First-principles data

According to r²SCAN, Fe$_{2}$MnS$_{4}$ (space group #82) has a shear modulus G of 18 GPa and an elastic modulus of 46 GPa.
According to r²SCAN, GeSc$_{2}$Se (space group #141) has a shear modulus G of 55 GPa and an elastic modulus of 134 GPa.